C on O's site with added H near the interface of amorphous Al2O3 on amorphous InGa3Zn2O8, 1.8 Å into the amorphous InGa3Zn2O8 from interface 1 / r2SCAN (remark: one site in one model; one charge is only metastable; the glass itself may hold the carrier; the passivant doesn't stay bonded at the defect; includes a wider rearrangement of the stack; an unsure charge correction; the same calculation in HSE06 missed its lab check) / Fermi level above the amorphous InGa3Zn2O8 VBM at which charge states +7 and +5 have equal formation energy: 2.56 eV / Fermi level above the amorphous InGa3Zn2O8 VBM at which charge states +7 and -1 have equal formation energy: 2.12 eV
oxygen interstitial close to the amorphous HfO2/amorphous InGa3Zn2O8 interface, 0.1 Å into the amorphous HfO2 from interface 2, bonded to 1 Hf + 2 O at charge +2, bonded to 2 Hf + 1 In at charge -2 / TASK (remark: one site in one model; the glass itself may hold the carrier; not converged with the cell's size; the same calculation in HSE06 missed its lab check) / Fermi level above the amorphous InGa3Zn2O8 VBM at which charge states 0 and -2 have equal formation energy: 0.87 eV